First-principles data

formula & space group & functional & remark & result \\
\hline
Mg$_4$ZnCdS$_6$ & C2/m & PBEsol & without LO-TO splitting & maximum zone-center phonon frequency (no LO-TO splitting) 372 cm-1 \\
AlTaO$_4$ & C2/m & PBEsol & - & static dielectric constant κ 11 \\